SiGeC3 (space group Cm, No. 8) was studied in hybrid DFT (HSE06) (remark: doubtful: the cell and its end members may not have kept one structure), where its mixing energy relative to Si2C3 and Ge2C3 in the C2/m structure equals 5.513 meV atom⁻¹.